Computed values

r²SCAN+rVV10 gives Cr(110) on Mo-ended MoC(0001) (tungsten carbide structure) an ideal work of separation of 4.61 J/m2, a work of adhesion Wad (at most 2γ_metal) of 4.61 J/m2, a contact angle (CA) of 62.0 ° and an interfacial separation of 2.33 angstrom. r²SCAN+rVV10 predicts that a film of cubic MgO(100) on orthorhombic Cu2ZnSiS4(010) has an ideal work of separation of 0.351 J/m2, a shortest distance across the interface of 2.82 angstrom and an interface dipole (ID) of -0.200 eV. r²SCAN+rVV10 predicts that F-43m CdS(110) on Pmc21 ScAlN2(010) [wurtzite (10-10)] has an ideal work of separation of 1.46 J/m2, a shortest distance across the interface of 2.16 angstrom and an interface dipole (ID) of 1.87 eV. r²SCAN+rVV10 gives a film of tetragonal InGaSb2(001) [zincblende (100)] on cubic MgSe(100) an ideal work of separation of 0.332 J/m2, a shortest distance across the interface of 2.74 angstrom and an interface dipole (ID) of 0.686 eV. r²SCAN+rVV10 predicts that a film of hexagonal Ti2AlC(0001) on cubic GaAs(111)B (remark: this method failed a lab check: work of separation) has an ideal work of separation of 3.76 J/m2. r²SCAN+rVV10 gives a film of tetragonal SnO2(110) on rhombohedral SbI3(10-11) an ideal work of separation of 0.790 J/m2, a shortest distance across the interface of 2.07 angstrom and an interface dipole (ID) of 0.606 eV. r²SCAN+rVV10 gives P3112 V6C5(0001) on Fm-3m Cu(111) an ideal work of separation of 4.04 J/m2, a shortest distance across the interface of 1.94 angstrom and a Φ(V6C5) − Φ(Cu) of 0.576 eV. r²SCAN+rVV10 gives a film of cubic Au(110) on hexagonal MnBi(10-10) an ideal work of separation of 1.80 J/m2, a shortest distance across the interface of 2.65 angstrom and a Φ(Au) − Φ(MnBi) of 0.490 eV. r²SCAN+rVV10 predicts that a film of tetragonal WB(001) on tetragonal MoB(001) has an ideal work of separation of 6.12 J/m2, a shortest distance across the interface of 1.86 angstrom and a Φ(WB) − Φ(MoB) of -0.0180 eV. r²SCAN+rVV10 gives a film of trigonal MgCl2(0001) on cubic Na2S(111) an ideal work of separation of 0.167 J/m2, a shortest distance across the interface of 2.97 angstrom and an interface dipole (ID) of -0.177 eV. r²SCAN+rVV10 predicts that a film of cubic CdTe(100) on monoclinic ZrO2(11-1) has an ideal work of separation of 0.452 J/m2, a shortest distance across the interface of 2.32 angstrom and an interface dipole (ID) of 0.684 eV. r²SCAN+rVV10 gives Pnma NaMgF3(101) on I41/a SrMoO4(001), fit 2 an ideal work of separation of 1.11 J/m2, a shortest distance across the interface of 2.10 angstrom and an interface dipole (ID) of 0.141 eV.